First-principles data

- amorphous oxide of In and Zn in the atomic ratio 1:2, H atom (neighbours Zn at 1.68 Å (which has 3 O), In at 1.96 Å (4 O); nearest O at 2.87 and 2.93 Å) at an O vacancy holding one H (charge +1; as H on metal; the missing O was bonded to 2 In and 2 Zn; nearest metals Zn at 1.9 Å, In at 2.3 Å, Zn at 2.6 Å, In at 2.7 Å and Zn at 3.1 Å): LAK on r²SCAN geometries (remark: such values missed their lab check, which had only other elements; a learned potential made the glass) quadrupole coupling C_Q of ²H 0.041 MHz, field-gradient asymmetry η 0.79
- ZnO, vacancy-silver pair (V_Zn–Ag_Zn), minimum-energy configuration at every charge state: HSE06 (remark: not checked against measurements) transition level above valence band (0/-1) 0.72 eV, pressure coefficient of the transition level's height above the valence band (0/-1) -10 meV/GPa, pressure coefficient of the transition level's depth below the conduction band (0/-1) 27 meV/GPa